Compound, Symmetry, Functional, Result
Na2BaS2, P-3m1, HSE06, theoretical smallest direct gap 4.029 eV
RbSnSb, R3m, PBEsol, bulk modulus 23 GPa
Au5PSi, P4/mmm, MACE-MPA-0 (machine-learned potential), elastic constant C11 109.1 GPa; elastic constant C12 90.44 GPa; elastic constant C13 95.66 GPa; elastic constant C33 116.0 GPa; elastic constant C44 1.41 GPa
molybdenum dinitride, P-6m2, rVV10, volume 9.8 Å³ per atom